Simulation summary

[PBE] ordered AlP0.4As0.6 [R3m, rhombohedral], (11-20)-oriented surface, 4.0 Å thick film: calculated minimum direct band gap = 2.173 eV
[HSE06] As2S3 [P2_1/c, monoclinic]: calculated minimum direct band gap = 2.603 eV [experimental value: As2S3 (phase not stated): smallest direct gap = 2.9 eV (single crystal, optical absorption and reflectivity)]